compound  case  functional  remark  result
reaction Ru(cymene)(chd)* → Ru(cyclo[C(CH(CH3)2)CHCHC(CH2)CHCH])(chd)* + H* on Ru(0001) precovered with 10.1 H per nm²  1.59 nm² cell, chd: 1,3-cyclohexadiene, cymene: p-cymene  rev-vdW-DF2  this method missed its lab check on clean surfaces' barriers; the search may have missed a lower arrangement of the layer; any barrier to entering the layer is left out  transition-state energy referenced to the vapor-phase reactant -1.04 eV
the reaction CH3OH* → CH3O* + H* on Mo(110) precovered with 1.7 PhEt per nm²  1.75 nm² cell, PhEt: ethylbenzene  optB88-vdW//rev-vdW-DF2  the same calculation in rev-vdW-DF2 missed its lab check on clean surfaces' barriers; the search may have missed a lower arrangement of the layer  energy barrier for the surface reaction from the adsorbed initial state 0.18 eV; reverse reaction barrier with respect to separately adsorbed products 1.78 eV
an adlayer of SiH3 on Si-terminated TaSi2(10-12)  1.53 nm² cell  rev-vdW-DF2  not checked against measurements; the surface itself rearranges; at best metastable in rev-vdW-DF2  mean reaction energy per adsorbate for forming the adlayer from SiH4(g) and H2(g), at 9.2 nm⁻² -0.19 eV
amorphous In-Ga-Zn oxide (In:Ga:Zn = 3:1:2)  Ga atom (bonded to 5 O at 1.86 to 2.06 Å), defect-free, quenched sample 3  LAK on r2SCAN geometries  such values missed their lab check; a learned potential made the glass  ⁷¹Ga quadrupolar coupling constant C_Q -17.6 MHz
amorphous In-Ga-Zn-O (In:Ga:Zn = 1:1:2)  O atom (bonded to 2 Ga and 1 Zn; to 1 In and 2 Ga without the defect; 2.88 Å from the defect) at interstitial H (charge -1; as a hydroxyl; nearest metals In at 2.5 Å, In at 2.6 Å, Zn at 2.6 Å, Zn at 2.8 Å and In at 2.9 Å)  LAK on r2SCAN geometries  such values missed their lab check; a learned potential made the glass; metals trap two of the electrons, and in HSE06 such forms are almost never as stable as charge +1; the sign means little, as η is near 1  C_Q(¹⁷O) -4.31 MHz
gaseous CrF4  -  ωB97M-V//PBE0-D3(BJ)  -  E(BS singlet) − E(triplet) 59.1 kJ/mol
Cu(111) (clean surface)  reaction HfI4 → HfI4* (between the inhibitors) at a full inhibitor layer of acetylacetone (enol) (bound by Hacac → C5H7O2* + ½ H2; 2.7 per nm²), in-plane cell area 1.48 nm², pressure of the gas 10 Pa  transition-state theory on r2SCAN+rVV10  not checked against measurements; from a constrained structure, not a true saddle; the inhibitors move aside, over an unknown barrier; the top may be a constrained point on the way into the layer; with estimated vibrations  log10 of the net rate per site in s⁻¹ at 150 °C, ignoring competing reactions 0.5; log10 of the net rate per site in s⁻¹ at 250 °C, ignoring competing reactions 0.0; log10 of the net rate per site in s⁻¹ at 350 °C, ignoring competing reactions -0.3
gaseous Zr(CH2SiMe3)Cl3  name: trichloro(trimethylsilylmethyl)zirconium  ωB97M-V//ωB97X-D3(BJ)  -  zirconium 4d content of the orbital containing the added electron in the relaxed negative ion 74 %; chlorine 3p content of the orbital containing the added electron in the relaxed negative ion 10 %; zirconium 5s content of the orbital containing the added electron in the relaxed negative ion 7 %; portion of the geometry-optimised anion's extra-electron orbital falling outside the shells occupied in the free atoms 7 %; root-mean-square radius of the excess electron's orbital at the optimized anion geometry 1.7 angstrom